Simulation summary

[r2SCAN with semicore states] low-density amorphous InGaZnO4 (5.24 g/cm³), O atom (bonded to 2 Ga and 1 Zn at 1.84 to 1.98 Å), pristine, quenched model 3 (remark: such values missed their lab check; a learned potential made the glass): quadrupole coupling C_Q of ¹⁷O = 5.18 MHz